| Compound | Symmetry | Case | Theory | Remark | Electron affinity [eV] |
|---|---|---|---|---|---|
| cubic CsBC3BrF9(110) surface | P213, No. 198 | outermost layer F (out of CF), subsurface a half-occupied layer of F, a half-occupied layer of F, a half-occupied layer of F, F, C (out of CF) and C, from the bulk band edges | r2SCAN meta-GGA | - | 1.26 |
| orthorhombic KF·2H2O(010) surface | Pmc21, No. 26 | outermost layer FH2, subsurface H, from the bulk band edges | HSE06 hybrid DFT | - | -0.15 |
| orthorhombic BaAu2GeS4(010) surface | C2221, No. 20 | outermost layer Ba, subsurface 2 S, from the bulk band edges | HSE06 hybrid DFT | - | 2.68 |
| trigonal TbAl3Cl12 (terbium aluminum chloride) | P3112, No. 151 | (10-10)-oriented surface, outermost layer 2 Cl, subsurface 2 Cl (out of TbCl2), 2 Al, 2 Cl, 2 Cl, 2 Cl and Tb2Cl6, from the bulk band edges | HSE06 hybrid DFT | 4f levels left out | 3.69 |
| Sr2SiO3Cl2 | I4/m | (100) surface, ending in half a plane of Sr4O4Cl2 over Si, from the bulk band edges | HSE06 hybrid DFT | - | -0.06 |
| orthorhombic Ba2YInSe5 (barium yttrium indium selenide) | Cmc21, No. 36 | (100)-oriented surface, outermost layer Ba2YInSe5, subsurface Ba2YInSe5, from the bulk band edges | r2SCAN+rVV10 | - | 3.52 |
| monoclinic NaNbO2F2(001) surface | P21/c, No. 14 | outermost layer O, subsurface NaF, from the bulk band edges | r2SCAN meta-GGA | - | 4.26 |
| cubic intermetallic Nd3Au3Bi4(110) surface | I-43d, No. 220 | outermost layer 2 Bi, subsurface NdAu, from the bulk band edges | r2SCAN+rVV10 | 4f levels left out | 4.22 |
| Mg2TaN3 | C2/c | (20-1) surface, ending in Mg2TaN3 over Mg2TaN3, from the bulk band edges | HSE06 hybrid DFT | - | 2.53 |
| CaTaO2N | Pmc21 | (100) surface, ending in CaO over N, from the bulk band edges | r2SCAN meta-GGA | - | 1.02 |
| tetragonal SBN50(100) surface | P4/mmm, No. 123 | outermost layer a half-occupied layer of O, subsurface SrNb2O2, from the bulk band edges | r2SCAN meta-GGA | - | 5.47 |
| tetragonal GeSiO4(112) surface | I-4, No. 82 | outermost layer O, subsurface 2 O, from the bulk band edges | HSE06 hybrid DFT | - | 4.07 |